Computed values

crystal & space group & case & functional & remark & electron affinity [eV] \\
\hline
zinc-blende SnC & F$\bar{4}$3m, No. 216 & (110) facet, 8.9 Å film, hydrogen-capped & LDA & - & 2.94 \\
1T-SnSSe & - & freestanding sheet, 4 layers & PBE+D3(BJ) & doubtful & 5.92 \\
ThSiO$_4$ & - & slab cut parallel to the (110) plane, about 13 Å thick & r2SCAN & - & 2.49 \\
orthorhombic In$_3$P$_2$As & Imm2, No. 44 & (100) facet, 6.3 Å film & r2SCAN+D4 & - & 4.46 \\